| crystal | space group | functional | remark | mixing energy relative to K5AuO2Te and Rb5AuO2Te in the P4/mmm structure [meV per atom] |
|---|---|---|---|---|
| K3Rb2AuO2Te | P-4m2, No. 115 | r²SCAN+rVV10 | doubtful: it includes the strain energy of another functional's geometry | 10.94 |
| KRb4AuO2Te | P4/mmm, No. 123 | OFR2 | - | 6.335 |